Computed values

amorphous ternary oxide containing indium and zinc in a mole ratio of 1 to 5, O atom (bonded to 3 In and 1 Zn; to 2 In and 1 Zn without the defect; 2.89 Å from the defect) at interstitial H (charge +1; as a hydroxyl; nearest metals Zn at 2.4 Å, Zn at 2.4 Å, Zn at 2.5 Å, In at 2.7 Å and Zn at 2.7 Å) by DFT-r2SCAN (remark: such values missed their lab check; a learned potential made the glass) → ¹⁷O NMR quadrupolar coupling parameter C_Q 2.87 MHz, electric field gradient asymmetry parameter 0.41
amorphous ternary oxide containing indium and gallium in a mole ratio of 1 to 2, Ga atom (bonded to 4 O; to 5 O without the defect; 2.40 Å from the defect) at an O vacancy (charge 0; the missing O was bonded to 1 In and 2 Ga; nearest metals Ga at 1.7 Å, In at 1.8 Å, Ga at 2.4 Å, Ga at 3.4 Å and Ga at 3.4 Å) by DFT-r2SCAN (remark: such values missed their lab check; a learned potential made the glass; it may ionize in a larger cell; the sign means little, as η is near 1) → C_Q (e²qQ/h) of ⁷¹Ga -23.8 MHz, electric field gradient asymmetry parameter 0.99
amorphous ternary oxide containing indium and zinc in a mole ratio of 2 to 1, In atom (bonded to 5 O; 3.55 Å from the defect) at interstitial H (charge +1; as a hydroxyl; nearest metals Zn at 2.4 Å, In at 2.8 Å, In at 2.8 Å, In at 2.9 Å and In at 3.2 Å) by DFT-r2SCAN (remark: not checked against measurements; a learned potential made the glass; without the cell's charged background, about 0.2 eV higher per unit of positive charge; with the core hole its sign may differ) → ΔEB(In 1s, initial state) with respect to the pristine-film In average -0.42 eV, initial-state chemical shift of the In 1s XPS binding energy from the same atom's defect-free value -0.06 eV
monoclinic HfO2(001) on amorphous SiO2, Hf atom (bonded to 7 O at 2.04 to 2.48 Å; 4.6 Å from the defect's centre; 1.2 Å into the monoclinic HfO2 from the interface) at interstitial H (charge +1; 0.6 Å into the amorphous SiO2 from the interface) in a stack by r2SCAN ΔSCF on HSE06 geometries (remark: atoms' shifts narrowly missed their lab check; one small model of the interface; the frozen core made Hf's shifts 21% too large in test molecules) → Hf 4f XPS peak shift on the binding-energy scale, measured from the mean position inside the defect-free monoclinic-phase HfO2 0.82 eV
rock-salt MgO with 2 Al on Mg sites and 1 Mg vacancy in a 16-formula-unit supercell, most stable configuration found, fully relaxed, I4/mmm symmetry, pseudocubic a ≤ b ≤ c by DFT (LDA) (remark: not checked against measurements) → lattice constant a 4.128 Å, b 4.135 Å, lattice parameter c 4.135 Å, cell volume per formula unit 17.65 Å3
SiH3N(CH3)2 on Ni/Si-terminated NiSi(111) in the presence of preadsorbed N(CH3)2 (3.5 × 10¹⁴ cm⁻²), periodic surface cell of 1.16 square nanometres by r2SCAN+rVV10//rev-vdW-DF2 (remark: the same calculation in rev-vdW-DF2 missed its lab check on clean surfaces; an adsorbed state may be short-lived; it may split as it lands; it binds differently on the clean surface) → coverage-induced change in adsorption energy from the clean surface (positive if weaker) 0.98 eV
amorphous ternary oxide containing indium and zinc in a mole ratio of 1 to 2, In atom (bonded to 6 O; 3.84 Å from the defect) at an O vacancy (charge 0; the missing O was bonded to 2 In and 2 Zn; nearest metals Zn at 2.1 Å, Zn at 2.2 Å, In at 2.3 Å, In at 2.6 Å and Zn at 3.3 Å) by HSE06 on r2SCAN geometries (remark: such values missed their lab check, which had only other elements; a learned potential made the glass) → ¹¹⁵In nuclear quadrupole coupling constant (C_Q) 141 MHz
rutile TiO2 (P42/mnm), Mo on Ti's site, net spin 0 μB at charge +2 and 1 μB at charge +1 by DFT-HSE06 (remark: depends on the cell's size; the host also self-traps holes; such barriers missed their lab check, and real ones can be far lower) → hole capture barrier Eb (classical, CCD, initial charge state q = +1) 0.43 eV, Marcus hole-capture barrier, q = +1 0.31 eV
AlH3(N(CH3)3) adsorbed on Al-terminated RuAl(100) precovered with 1.9 dmbd per nm², 1.61 nm² cell, dmbd: 2,3-dimethylbutadiene by rev-vdW-DF2 (remark: this method missed its lab check on clean surfaces) → adsorption energy, with more negative values meaning stronger binding -2.04 eV
SiH2Cl adsorbed on a silicon-terminated C54 TiSi2(111) surface already carrying 1.7 C6H6 per square nanometer, periodic surface cell of 1.82 square nanometres by r2SCAN+rVV10//rev-vdW-DF2 (remark: the same calculation in rev-vdW-DF2 missed its lab check on clean surfaces) → formation energy referenced to gas-phase SiH4, HCl and H2 -1.54 eV
clean (100) facet of TiC, ordered monolayer of the thiol C6H6S (R-SH → RS* + ½ H2, R = phenyl) by r2SCAN+rVV10 on rev-vdW-DF2 geometries (remark: not checked against measurements; a small difference, which magnifies errors) → grafting energy per additional molecule between grafting densities of 3.06 and 3.57 nm⁻² (negative = favourable) -0.8 eV, grafting energy per additional molecule between grafting densities of 3.57 and 4.29 nm⁻² (negative = favourable) -0.1 eV
gas-phase ion-pair formation e⁻ + AlMe2(NC4H8) → AlMe2⁻ + NC4H8⁺ (rearranged) + e⁻, ligand: pyrrolidino by PBE0-D3(BJ)//ωB97X-D3(BJ) (remark: not checked against measurements) → thermodynamic threshold energy at 0 K 8.32 eV
MgO, vanadium atom occupying a Mg lattice site, spin-polarized, total moment 2 μB at charge state +1 and 3 μB at charge state 0 by DD-r2SCAN (remark: such values missed their lab check) → ΔE_rel at q = +1, initial geometry q = 0 1.36 eV, dimensionless Huang–Rhys coupling constant S for the defect relaxing in charge state +1 from its charge 0 geometry 16, ħω_eff, charge state q = +1, along the +1/0 configuration coordinate 81 meV, ΔE_rel at q = 0, initial geometry q = +1 1.38 eV, dimensionless Huang–Rhys coupling constant S for the defect relaxing in charge state 0 from its charge +1 geometry 17, ħω_eff, charge state q = 0, along the +1/0 configuration coordinate 80 meV
GaN, pair made of Be in an interstitial position and a Mn atom occupying a Ga lattice site, charge +1, spin 5/2, about Cs symmetry, nucleus: Ga with 4 N at 1.88 to 2.03 Å and 1 Be at 2.27 Å, 3.6 Å from the atom with the most spin, mean of 2 alike by r2SCAN on HSE06 geometries (remark: the isotropic part lacks core polarization; in a test radical the isotropic part was over 25% off the all-electron value) → isotropic hf interaction constant a of ⁶⁹Ga 11.7 MHz, ⁶⁹Ga anisotropic hyperfine parameter b (A∥ = a + 2b) 0.62 MHz
first intermediate in the aqueous cleavage of the Si-O bond of Si(OSiH3)F2-OSiH3 (a cluster model of SiO2) by acid hydrolysis with H3O⁺, 4 further explicit waters, etchant at 1 mol/L, associative path; at this point: adduct by ωB97M-V/SMD//B3LYP-D4 → Wiberg bond order (WBO) of the silicon–oxygen bond to the leaving group 0.66, central Si atomic charge (IAO) 1.98 e, intrinsic atomic orbital (IAO) charge of the departing oxygen -1.00 e
amorphous ternary oxide containing indium and gallium in a mole ratio of 1 to 5, O atom (of a hydroxyl; neighbours Ga at 1.84 Å (which has 4 O), In at 2.15 Å (6 O); H at 0.987 Å; 0.99 Å from the defect) at interstitial H (charge +1; as a hydroxyl; nearest metals Ga at 2.2 Å, Ga at 2.5 Å, In at 2.6 Å, Ga at 2.8 Å and Ga at 3.0 Å), 1 eV line broadening, absolute energy scale set by the measured peak of ZnO by r2SCAN with half a core hole (remark: not checked against measurements; a learned potential made the glass) → cross section at the 1st of 3 maxima in the O K-edge NEXAFS spectrum 0.77 Mb, O K-edge absorption cross section at the 2nd of 3 peaks 1.58 Mb, σ_abs at the 3rd of 3 O K-edge peaks 0.49 Mb